Calculated properties

Within PBE+D3, the (100) surface of β-Ga2O3 (C2/m) (11.9 Å film) is found to have an ionization potential (IP) of 7.1 eV. Within DFT (PBE), tetragonal PdCo2Mn (P4mm) is found to have a ΔE_f of 0.0 eV per atom. Within DFT (PBE), rhombohedral Sc3YO6 (R3) is found to have an a of 5.480 Å and a lattice constant c of 14.50 Å. Within DFT (PBEsol), a neutral Ni vacancy in breithauptite (NiSb) (P63/mmc) (48-atom cell) is found to have a mean density of states in a window of roughly ±0.4 eV centred on E_F of 0.622 states/eV per atom. rhombohedral AlGaO3 (R32) was studied in DFT (r2SCAN), where its ΔE_f equals -2.7 eV per atom. The (010) surface of ScAlN2 (C2/m) (7.6 Å film) was studied in BLYP, where its ionization potential (IP) equals 3.3 eV. Within DFT (PBEsol), orthorhombic SnSi2O6 (C222) is found to have a ΔE_f of -2.3 eV per atom. orthorhombic AlInCu2O4 (Pnnm) was studied in MACE-MPA-0+D3(BJ) (machine-learned potential), where its atomic volume equals 12 Å^3/atom. Within PBE+D3(BJ), monoclinic Nb2PdS6 (C2/m) is found to have an atomic volume of 18 Å^3/atom. Within DFT (PBEsol), the (100) facet of monoclinic NbTiGe2Si2 (C2) (t_film = 4.3 Å) is found to have an electron work function of 4.4 eV. A sheet of Ge2Sc2Se5 (P-3m1) (2 layers) was studied in hybrid DFT (HSE06), where its calculated smallest valence-to-conduction band gap at the same k-point equals 1.272 eV. The (100) surface of SnSi2Ge3 (I-4m2) (4.1 Å film, hydrogen-capped) was studied in HSE06@PBE, where its ionization potential (IP) equals 5.0 eV. orthorhombic GaZrH3 (Cmcm) was studied in DFT (PBEsol) (remark: doubtful: the cell's symmetry or starting geometry may have kept it from a lower structure), where its mean density of states in a window of roughly ±0.2 eV centred on E_F equals 0.227 states/eV per atom. A 2D form of trigonal ZrTe2 (P-3m1) (5-layer slab) was studied in DFT (LDA), where its cleaving energy equals 0.4 J/m2. Within DFT (PBEsol), half-Heusler CoTiSb (F-43m) is found to have an atomic volume of 16 Å^3/atom. Within DFT (PBE), a C_B center (next to 1 As and 5 B) in rhombohedral B6As (R-3m) (x_C = 8.33%) is found to have an a of 6.094 Å, a lattice constant c of 12.04 Å, an average of the 6 shortest interatomic distances from the doping site of 1.789 Å and a ΔV/V (per-atom volumes) of -0.814 %.